DFT results

clean (10-10)-oriented GaN surface, F atom (bonded to Mo; F-Mo 1.85 Å) of intact adsorbed MoF6, coverage = 1.01/nm2 | r²SCAN ΔSCF on r²SCAN+rVV10 geometries (remark: not checked against measurements; less sure, as electrons probably drifted into a level that the hole pulls down) | F 1s binding energy minus that of F bonded to Mo in gaseous MoF6: -4.03 eV | final-state contribution to the F 1s core-level shift relative to F bonded to Mo in gas-phase MoF6: -2.10 eV
Si3Ge (P-4m2) doped with lead to 7.5×10²⁰ cm⁻³ (2.08% of the silicon sites), chemically ordered alloy, supercell of neutral dopants, mm2 dopant site with 2 Si and 2 Ge nearest neighbors, lattice constants from undoped r2SCAN, SOC not included | LAK on r²SCAN geometries (remark: not checked against measurements; another form is close in energy, and other methods may prefer it) | relative conduction band velocity at E_F assuming one electron per dopant (doped over undoped, with the dopant-array band-folding correction): 0.99 | spectral weight of the unfolded conduction band at the level corresponding to one electron per dopant: 97 % | fraction of conduction-band weight on lead at the level one electron per dopant would fill to: 2.5 % | host CB weight on the substitution site before doping (at E_F for one electron per dopant): 1.5 %
bare monoclinic ZrO2(001), etch step NF3(g) → F (on 2 Zr) + NF2 (near the surface, with no covalent bond to it) (NF3 breaking its N-F bond), 1.07 nm² cell | transition-state theory on RPBE//r²SCAN+rVV10 (remark: not checked against measurements; the surface is metastable, as it has a lower form) | log10 of the reaction rate per free site (s⁻¹) from the gas at 1 Torr and 25 °C: -6.1 | log10 of the reaction rate per free site (s⁻¹) from the gas at 1 Torr and 250 °C: -2.6 | log10 of the reaction rate per free site (s⁻¹) from the gas at 1 Torr and 600 °C: -0.5
CdTe, Cd vacancy defect, spin-polarized, total moment 1 μB at charge state -1 and 0 μB at charge state -2 | DFT-r2SCAN (remark: one charge is never the lowest (negative U); such barriers missed their lab check, and real ones can be far lower) | nonradiative electron capture barrier in the Marcus approximation, charge state -1 before capture: 2.08 eV | hole capture barrier from Marcus theory (initial charge state -2): 0.21 eV
Ir (space group No. 225), free-standing 2.04 nm diameter [100] nanowire, 88 atoms per unit cell | PBEsol on rescaled r²SCAN geometries | N(E_F): 1.12 states/(eV atom)
near-interface Si dangling bond with two Si neighbours and one O neighbour in Al:HfO2/SiO2/Si(001), 0.4 Å into the Si from interface 4, the lower (001) face of Si against SiO2, total charge 0, reaction: Si• + H2 → Si-H + H | RPBE (remark: one path at one site in one model; the released atom ends up bonded, not free; an end point may not be fully relaxed; more than one step, with one saddle converged; the path dips below its start; the reactants have a lower arrangement; the same calculation in HSE06 missed its lab check) | activation barrier in the forward direction: 0.84 eV
the reaction Co(CH2CHCH2)(CO)3* → Co(CH2CHCH2)(CO)2* + CO* on Si-terminated CoSi2(111) precovered with 2.7 N(CH3)2 per nm², 1.49 nm² cell | r²SCAN+rVV10//rev-vdW-DF2 (remark: the same calculation in rev-vdW-DF2 missed its lab check on clean surfaces' barriers; the path may rise further; only an estimate, as no saddle converged) | E_a from the adsorbed reactant: 0.34 eV
α-Ga2O3 (R-3c) with a 2.08% Cl fraction on the O sublattice (1.3×10²¹ cm⁻³), periodically doped with neutral impurities, r2SCAN cell parameters from before doping, excluding SOC | TASK on r²SCAN geometries (remark: the same calculation in HSE06 missed its lab check) | conductivity effective mass along c (pristine host, rigid-band model, same electron density): 0.465 m_e | conductivity effective mass perpendicular to c (pristine host, rigid-band model, same electron density): 0.438 m_e
a 3-atom Bi cluster on bare Si(100), with buckled dimers (p(2×2)), lowest form found, unreacted with the surface | DFT-PBEsol (remark: the same calculation in r2SCAN+rVV10 missed its lab check) | binding energy per atom relative to isolated adatoms (positive = bound): 0.62 eV | detachment energy of one atom to an isolated adatom: 0.22 eV | E_b = (E_slab + n E_atom − E_cluster/slab)/n: 3.50 eV
F on O's site in amorphous Ga-Zn oxide (Ga:Zn = 1:1), at an O site originally bonded to Ga at 1.91 Å, Zn at 1.98 Å, Zn at 2.00 Å, Zn at 2.02 Å | DFT-HSE06 (remark: a learned potential made the glass; not checked against measurements; one site in one model) | Fermi level, counted upwards from the conduction band minimum, at which the ion takes two electrons and parts into a neutral O vacancy and a distant ion (charge +1): 0.76 eV
a Si dangling bond (backed by three Si) near the interface of SiO2 on Si(001), 0.7 Å into the Si from interface 2, total charge 0, reaction: Si• + H2 → Si-H + H | DFT-r2SCAN (remark: one path at one site in one model; an end point may not be fully relaxed; the same calculation in HSE06 missed its lab check) | E(separated products) − E(separated reactants): 1.25 eV
amorphous oxide with a metal composition of In:Ga:Zn = 1:1:2, H atom (neighbours Ga at 1.72 Å (which has 5 O), Zn at 2.18 Å (4 O), In at 2.18 Å (5 O); nearest O at 2.41 and 2.42 Å) at interstitial H (charge -1; as H on metal; nearest metals Ga at 1.7 Å, Zn at 2.2 Å, In at 2.2 Å, Zn at 2.8 Å and In at 3.1 Å) | HSE06 on r²SCAN geometries (remark: such values missed their lab check, which had only other elements; a learned potential made the glass; usually not the lowest form at this charge) | C_Q (e²qQ/h) of ²H: 0.033 MHz | electric field gradient asymmetry parameter: 0.72
alpha-Al2O3, complex formed by an O vacancy defect and an O vacancy defect, spin-polarized, total moment 1 μB at charge state -1 and 0 μB at charge state -2 | DD-r²SCAN (remark: such barriers missed their lab check, and real ones can be far lower) | classical electron-capture energy barrier from the crossing of the configuration-coordinate curves, initial charge -1: 0.01 eV | nonradiative electron capture barrier in the Marcus approximation, charge state -1 before capture: 0.01 eV
AlN, substitutional Ni on the Al site, charge +1, spin 1, about C3v symmetry, nucleus: Al with 4 N at 1.88 to 1.90 Å, 3.14 Å from the atom with the most spin, mean of 6 alike | PBEsol on HSE06 geometries (remark: may be spin-contaminated) | site spin magnetisation (Voronoi-cell integration): 0.011 electrons
3C-SiC, substitutional Mn on the Si site, 3C polytype, charge -1, spin 2, about Cs symmetry, nucleus: Si with 4 C at 1.86 to 1.90 Å, 3.07 Å from the atom with the most spin, mean of 4 alike, the lower in isotropic coupling's size of 2 such | DD-PBE0 on HSE06 geometries | site spin magnetisation (Voronoi-cell integration): 0.017 electrons
indium gallium oxide (amorphous, 3 In per 1 Ga), O atom (neighbours Ga at 2.04 Å (which has 5 O), In at 2.15 Å (6 O), In at 2.18 Å (6 O), In at 2.22 Å (6 O)), no defects, quench #5, broadening = 1 eV, energy calibrated to expt. ZnO peak | LAK with a full core hole on r²SCAN geometries (remark: such values missed their lab check; a learned potential made the glass) | onset energy of the oxygen K-edge NEXAFS spectrum at the 0.25 Mb level: 531.76 eV | centre of gravity of the oxygen K-edge X-ray absorption spectrum over 528–548 eV: 538.50 eV | O K-edge XAS peak position (1st of 3 peaks): 533.6 eV | O K-edge NEXAFS peak energy (2nd peak out of 3): 537.5 eV | hν at O K-edge XAS peak 3 of 3: 539.9 eV